SrCaFeGeO6 [P4_2/mmc, tetragonal] by r²SCAN → computed band gap Eg 0.00 eV
M-type LuTaO4, ε_biax = -0.5% in the (001) plane by HSE06 → computed band gap Eg 5.64 eV